Simulation summary

Ba3Hf3Sb2P4 in P-1, No. 2 / r2SCAN+SOC (remark: doubtful: it includes the strain energy of another functional's geometry) / energy of mixing from BaHfP2 and BaHfSb2 in the R-3m structure: 36.15 meV/atom